DFT-PBE gives Al3NP2 (P3m1) a shear modulus (VRH average) of 47.60 GPa, a polycrystalline Young's modulus (Hill) of 122.8 GPa, a C11 of 155.8 GPa, a C12 of 65.91 GPa, a C13 of 54.49 GPa and a C33 of 223.2 GPa. HSE06@PBE gives K2Te (Fm-3m) (+1.8% shear strain between [001] and [110]) a calculated bandgap energy of 2.79 eV. PBE+U gives the zinc vanadium tantalum oxide Zn2V2Ta2O9 (P-3c1) a net spin moment of 0.00 μ_B/atom. revPBE predicts that intermetallic AgInAu2Sn (P3m1) (external pressure of 6 GPa) has an atomic volume of 21.7 A^3/atom. PBE+D3(BJ) predicts that the hafnium zirconium sulfide HfZrS4 (P2/m) has a lattice parameter a of 5.735 Å, a length of lattice vector b of 3.618 Å, a unit-cell parameter c of 6.262 Å, a mass per unit volume of 5.087 g/cc, a mean nearest-neighbour (NN) spacing of 2.539 Å and a cell angle beta (conventional cell) of 90.03 degrees. DFT-PBE predicts that intermetallic CoAgCu2 (C2/m) (biaxial ε∥ = +1%, (001) plane) has a largest Co–ligand distance in the first coordination shell of 2.695 Å and a lattice strain Δd/d0 of the (001) planes of -1.327 %. MACE-MPA-0 (machine-learned potential) gives the scandium gallium aluminum oxide ScGaAl2O6 (Cm) an atomic volume of 10.2 A^3/atom. DFT-PBE predicts that WCrAl10 (P312) has a mass per unit volume of 4.629 g/cc, a mean nearest-neighbour (NN) spacing of 2.717 Å, a lattice parameter a of 4.873 Å, a unit-cell parameter c of 8.821 Å and an average of the 12 shortest interatomic distances from the Cr site of 2.755 Å.